Calculated properties

Task: estimate the SG4 result for Ti$_5$AlMo$_3$Ni$_3$ [Cmm2, #35] (remark: doubtful: the cell and its end members may not have kept one structure).
Answer: energy relative to the composition-weighted average of Ti$_2$MoNi and Al$_2$MoNi in their P4/mmm forms 0.241 meV/atom

Q: What does HISS give for TiAl$_5$Mo$_3$Ni$_3$ [Cmm2, #35] (remark: doubtful: the cell and its end members may not have kept one structure)?
A: The energy relative to the composition-weighted average of Ti$_2$MoNi and Al$_2$MoNi in their P4/mmm forms is 2.145 meV/atom.

Task: estimate the HISS result for TiAlMoNi [Cmm2] (remark: doubtful: the cell and its end members may not have kept one structure).
Answer: energy relative to the composition-weighted average of Ti$_2$MoNi and Al$_2$MoNi in their P4/mmm forms 11.74 meV/atom